{"compound": "Na2SrZnSb2", "space_group": "Pmc2_1", "method": "r2SCAN+rVV10", "compression modulus [GPa]": 34}